| Crystal | Symmetry | Method | Result |
|---|---|---|---|
| C$_{12}$H$_{23}$Al$_{2}$NO | No. 2 | r2SCAN with spin–orbit coupling | VB spin splitting 0.00 meV; linear-in-k valence-band spin-splitting parameter 0.00 eV Å; conduction-band spin splitting 0.00 meV; spin-splitting coefficient α for conduction electrons 0.00 eV Å |
| BaPtAl4Ge2 | R-3m | r²SCAN | magnitude of e²qQ/h at the Ge site 9.01 MHz; max. NQR freq. (Ge) 1.50 MHz |
| Ga$_{2}$Rh$_{5}$Y$_{3}$ | No. 127 | r²SCAN | V$_{zz}$(Ga) -3.28 ×10²¹ V/m²; η$_{Q}$(Ga) 0.08; magnitude of e²qQ/h at the Ga site 13.6 MHz; max. NQR freq. (Ga) 6.78 MHz |
| SnCdNa$_{2}$S$_{4}$ | No. 82 | r2SCAN+rVV10 shifted to the HSE06 gap | ordinary-ray index of refraction at a wavelength of 589 nm 2.23; index of refraction along c at a wavelength of 589 nm 2.17 |